Calculated properties

Formula	Symmetry	System	Method	Result
Ga3CuAs2Te2	C2	-	HSE06	calculated energy gap 0.93 eV
MgAl2S4	Fd-3m	(310) surface	r2SCAN	γ_surf 0.69 J/m²
Rb2Zn5As4	Cmcm	-	strained cells' stresses (r2SCAN+rVV10)	longitudinal elastic modulus (AMSET input) 98 GPa
WNb4Ta4	I4/mmm	-	Eliashberg theory (on r2SCAN's linear response, with PBEsol's spin-orbit correction)	Sommerfeld constant from r2SCAN with any spin-orbit coupling correction included 44.54 mJ/(mol K²); Tc (anisotropic Eliashberg, r2SCAN, any SOC correction included) 7.7 K; dimensionless e-ph coupling constant 0.91; superconducting transition temperature from isotropic Eliashberg theory 7.6 K; r2SCAN Fermi-surface spread of the superconducting gap Δk, including any spin-orbit correction 28 %; intrinsic London penetration depth from r²SCAN, with any correction for spin-orbit coupling 44 nm
BaNb5O8	P4/m	-	linear response in r2SCAN	electron-phonon coupling strength from r²SCAN with any correction for spin-orbit interaction 0.38
Al2ZnGeN4	I-42m	-	strained cells' levels (r2SCAN, without spin-orbit coupling)	electron deformation potential 6.1 eV
Ta3TiB4	Cm	-	r2SCAN	shear modulus G 223 GPa; Young's modulus of elasticity 528 GPa
Pd4Zr3Ge4	Immm	-	r2SCAN	phonon-limited resistivity at 300 K along the most conductive direction (r2SCAN, with any spin-orbit correction) 38.51 μΩ cm
GaBiTeO6	P312	(2-1-12) face	PBEsol	γ_surf 0.92 J/m²
HfGe	Cmcm	-	r2SCAN	magnetic moment per atom 0.00 μB per atom
Zr2Ge	P-62m	-	r2SCAN	calculated energy gap 0.00 eV
CdS2O3·2H2O	P21/c	-	r2SCAN, of the electrons alone, at long wavelengths	optical birefringence 0.125; optical index n 1.736